Simulation summary

Formula & Space group & Theory & Remark & Result \\
\hline
Zr3Mn2Al6 & Pmmn, No. 59 & r²SCAN & - & g(EF) 0.58 per eV per atom \\
Ba4GdIr3O12 & C2/m, No. 12 & r²SCAN & - & formation energy per atom -2.2 eV atom⁻¹ \\
CaAuZn11 & C2/m, No. 12 & r²SCAN & metallic, and in good metals electrons carry most of the heat & bulk modulus divided by modulus of rigidity 2.37; compressional wave velocity 4.17 km/s; S-wave velocity VS 2.17 km/s; mean acoustic wave velocity 2.42 km/s; Debye temperature 288 K; amorphous limit of the lattice thermal conductivity 0.75 W/m-K \\
Y4C2P & Cmcm, No. 63 & r²SCAN & - & single-crystal elastic constant C11 215 GPa; single-crystal elastic constant C12 54.6 GPa; single-crystal elastic constant C13 51.7 GPa; single-crystal elastic constant C22 172 GPa; single-crystal elastic constant C23 67.9 GPa; single-crystal elastic constant C33 165 GPa \\
Sr3Pt2O6 & C2/c, No. 15 & r²SCAN & - & single-crystal elastic constant C11 166 GPa; single-crystal elastic constant C12 87.8 GPa; single-crystal elastic constant C13 88.4 GPa; single-crystal elastic constant C22 150 GPa; single-crystal elastic constant C23 63.1 GPa; single-crystal elastic constant C33 191 GPa \\
CrAu14Sn & Amm2, No. 38 & r²SCAN & - & calculated bandgap 0.0 eV \\
Cs3Ce2SnS6 & C2/m & r2SCAN+rVV10 & - & mean energy of the filled tin 5s states measured from the Fermi level -5.10 eV; n(Sn 5p) per atom summed over filled states 1.6; n(S 3p) per atom summed over filled states 4.8; mean energy of the filled sulfur 3p states measured from the Fermi level -2.37 eV \\
FeZrSbO6 & P312 & r2SCAN+U & - & EFG Vzz (Sb) 2.71 ×10²¹ V/m²; η of the EFG at Sb 0.00; Sb quadrupolar coupling constant CQ (absolute value) 35.6 MHz; maximum antimony nuclear quadrupole resonance (NQR) frequency 10.7 MHz; EFG Vzz (O) -7.26 ×10²¹ V/m²; η of the EFG at O 0.93 \\
Cu6CoF12 & P-1, No. 2 & r2SCAN+U & - & single-crystal elastic constant C45 -8.3 GPa; single-crystal elastic constant C46 -0.3 GPa; single-crystal elastic constant C56 2.5 GPa \\
SrLaCuSe2S & Cmcm, No. 63 & r2SCAN+rVV10 & - & La quadrupolar coupling constant CQ (absolute value) 15.6 MHz; maximum lanthanum nuclear quadrupole resonance (NQR) frequency 3.20 MHz; EFG Vzz (Cu) -0.81 ×10²¹ V/m²; η of the EFG at Cu 0.20; Cu quadrupolar coupling constant CQ (absolute value) 4.33 MHz; maximum copper nuclear quadrupole resonance (NQR) frequency 2.18 MHz \\
Rb3Pm3PaS8 & R-3m, No. 166 & r2SCAN+rVV10 & - & width of the fully spin-polarized energy window below the VBM 2.28 eV; width of the fully spin-polarized energy window above the CBM 0.08 eV \\
Sn3P2Se6 & P-3, No. 147 & r2SCAN+rVV10 & - & wavelength of the dip in R(λ) 660 nm; minimum reflectance of the dip 38 % \\